DFT (r2SCAN) gives tetragonal GaMnPtZn (I-4m2) an unscreened Drude plasma frequency ħω_p of 3.58 eV, a lowest of the three principal unscreened plasma energies of 3.24 eV, an energy of the lowest plasmon mode of 15.93 eV, an α$_{s}$ (opaque sample) of 44 %, a T$_{lum}$ (film thickness 10 nm) of 16 % and a bandwidth of hyperbolic dispersion of 0.00 eV.
DFT (r2SCAN) predicts that tetragonal LaMgSn$_{6}$ (P4/mmm) has an unscreened Drude plasma frequency ħω_p of 5.49 eV, a lowest of the three principal unscreened plasma energies of 4.88 eV, an energy of the lowest plasmon mode of 13.11 eV, a −ε$_{1}$/ε$_{2}$ at 633 nm of 0.69, an α$_{s}$ (opaque sample) of 25 % and a T$_{lum}$ (film thickness 10 nm) of 15 %.
DFT (r2SCAN) gives orthorhombic CuMgPt$_{2}$ (Cmmm) an unscreened Drude plasma frequency ħω_p of 6.51 eV, a lowest of the three principal unscreened plasma energies of 5.97 eV, a −ε$_{1}$/ε$_{2}$ at 633 nm of 0.20, an α$_{s}$ (opaque sample) of 34 %, a T$_{lum}$ (film thickness 10 nm) of 25 % and a bandwidth of hyperbolic dispersion of 0.00 eV.
DFT (r2SCAN) gives tetragonal Cu$_{12}$Ga$_{3}$Ge (P4/mmm) an unscreened Drude plasma frequency ħω_p of 7.88 eV, a lowest of the three principal unscreened plasma energies of 7.47 eV, an energy of the lowest plasmon mode of 16.54 eV, a −ε$_{1}$/ε$_{2}$ at 633 nm of 1.4, an α$_{s}$ (opaque sample) of 21 % and a T$_{lum}$ (film thickness 10 nm) of 34 %.